Simulation summary

Within HSE, Li on Zn's site next to a vacancy of O in wurtzite ZnO (space group P63mc) (charge 0, spin 1/2, about Cs symmetry, nucleus: O with 4 Zn at 1.94 to 1.99 Å, 1.94 Å from the atom with the most spin, mean of 2 alike, the higher in isotropic coupling's size of 2 such) (remark: this charge is never the stable one) is found to have a smallest-magnitude principal value of the ¹⁷O hyperfine tensor of -21.0 MHz, a ¹⁷O principal hyperfine coupling constant (middle by magnitude) of -21.1 MHz, a largest-magnitude principal value of the ¹⁷O hyperfine tensor of -36.5 MHz and a core-polarisation term of the isotropic ¹⁷O HFCC of 3.84 MHz. F on O's site next to interstitial H in ZrSiO4 (space group I41/amd) (charge -1, spin 1/2, about C1 symmetry, nucleus: O with 1 Si at 1.65 Å and 2 Zr at 2.17 to 2.25 Å, 4.49 Å from the atom with the most spin) was studied in HSE, where its smallest-magnitude principal value of the ¹⁷O hyperfine tensor equals -5.84 MHz, its ¹⁷O principal hyperfine coupling constant (middle by magnitude) equals -5.97 MHz, its largest-magnitude principal value of the ¹⁷O hyperfine tensor equals -6.94 MHz and its core-polarisation term of the isotropic ¹⁷O HFCC equals 0.00 MHz. La on Hf's site next to W on Hf's site in monoclinic HfO2 (space group P21/c) (charge 0, spin 1/2, about C1 symmetry, nucleus: O with 1 W at 1.93 Å, 1 Hf at 2.09 Å and 1 La at 2.44 Å, 1.93 Å from the atom with the most spin) was studied in HSE, where its smallest-magnitude principal value of the ¹⁷O hyperfine tensor equals 8.57 MHz, its ¹⁷O principal hyperfine coupling constant (middle by magnitude) equals 10.6 MHz, its largest-magnitude principal value of the ¹⁷O hyperfine tensor equals -18.3 MHz and its core-polarisation term of the isotropic ¹⁷O HFCC equals 5.07 MHz. A gallium–tantalum defect pair (Ga(Zr)–Ta(Zr)) in baddeleyite (ZrO₂) (charge -1, spin 1/2, about C1 symmetry, nucleus: O with 1 Ta at 2.02 Å and 2 Zr at 2.11 to 2.15 Å, 2.02 Å from the atom with the most spin) was studied in HSE, where its smallest-magnitude principal value of the ¹⁷O hyperfine tensor equals -1.84 MHz, its ¹⁷O principal hyperfine coupling constant (middle by magnitude) equals 5.35 MHz, its largest-magnitude principal value of the ¹⁷O hyperfine tensor equals 7.16 MHz and its core-polarisation term of the isotropic ¹⁷O HFCC equals 0.23 MHz.